Calculated properties

- polar orthorhombic (Pca21) ZrO2, (111) film, +3% biaxial strain, homogeneous switching via Pbcm with O crossing the cation planes: r²SCAN+rVV10 cell volume per cation at the saddle point 34.48 Å^3, calculated E_gap (at the transition state) 4.4 eV
- Sc-doped polar orthorhombic Hf0.5Zr0.5O2 (Pca2₁) with Sc on 6.25% of cation sites and charge-compensating vacancies on 1.56% of O sites, (001)-oriented film at 0% epitaxial strain, biaxial, one Hf15Zr15Sc2O63 special quasirandom structure, uniform switching through the t-phase: r²SCAN+rVV10 cell volume per cation at the saddle point 33.51 Å^3, calculated E_gap (at the transition state) 4.3 eV
- P42/nmc-phase ZrO2 whose cation sites are 3.12% Mg and whose O sites are 1.56% vacant, the vacancies compensating the dopant, in-plane cell vectors of the polar phase's (111) plane scaled by +3% biaxial strain, own orientation of lowest energy, one special quasi-random Zr31MgO63 cell: r²SCAN+rVV10 (remark: the tetragonal cell is distorted, and is tetragonal only on average) V per cation 34.48 Å^3, average in-plane stress (positive = tensile, negative = compressive) 4.1 GPa
- AlN with 4.17% cation-site Er doping in the layered-hexagonal (h-BN-type) phase, layers held planar, fully relaxed, single Al46Er2N48 SQS: r²SCAN+rVV10 V per cation 19.95 Å^3, unit-cell c/a ratio 1.262
- Hf0.25Zr0.75O2 in the polar orthorhombic phase (space group Pca2_1, No. 29) with uncompensated V_O on 4.69% of O sites, 0 GPa, one Zr24Hf8O61 quasirandom supercell, spatially uniform +P to −P switching, tetragonal pathway: r²SCAN+rVV10 cell volume per cation at the saddle point 33.62 Å^3, calculated E_gap (at the transition state) 1.3 eV
- AlN with 16.7% cation-site La doping in the layered-hexagonal (h-BN-type) phase, layers held planar, fully relaxed, single Al40La8N48 SQS: r²SCAN+rVV10 V per cation 23.11 Å^3, unit-cell c/a ratio 1.305
- wurtzite GaN with Zn on 16.7% of the cation sites and Ti on 16.7% of the cation sites, stress-free, one quasi-random Ga32Zn8Ti8N48 cell, lowest unconstrained path found for polarization reversal in 48 formula units: r²SCAN+rVV10 cell volume per cation at the saddle point 23.64 Å^3, (c/a)_TS 1.629, calculated E_gap (at the transition state) 1.6 eV
- wurtzite AlN with Mg on 25% of the cation sites and Ta on 12.5% of the cation sites, (0001) film at +3% biaxial strain, one quasi-random Al30Mg12Ta6N48 cell, uniform polarization reversal through the layered hexagonal structure: r²SCAN+rVV10 cell volume per cation at the saddle point 20.61 Å^3, (c/a)_TS 1.307, calculated E_gap (at the transition state) 1.1 eV